As substituting for Si at the coincidence interface of Si-terminated CoSi2(111) with Ti(0001), one solute atom per 0.86 nm², matched at 7:12 surface cells, rotated by 10.9°, Ti strained by -2.2% and -2.2% by r2SCAN (remark: this method missed its lab check; an idealized interface, with no sites tried inside the Ti; the partner has distorted; the fracture surfaces are metastable; the host has moments that may be an artifact; the interface was relaxed in a higher electronic state; the conductor would break within itself first) => change in ideal work of separation per segregant atom, Rice-Wang thermodynamic model, segregant on the Ti fracture surface (negative if embrittling) -1.06 eV, solute-induced change in work of separation, with the solute on the Ti side after fracture -0.20 J m⁻²
amorphous InGaZnO_x (In/Ga/Zn molar ratio 2/1/1), Zn atom (bonded to 4 O at 1.89 to 2.04 Å) (the lower in coupling of 2 such), defect-free, quenched sample 7 by r2SCAN with semicore states (remark: such values missed their lab check; a learned potential made the glass) => ⁶⁷Zn quadrupolar coupling constant C_Q -24.8 MHz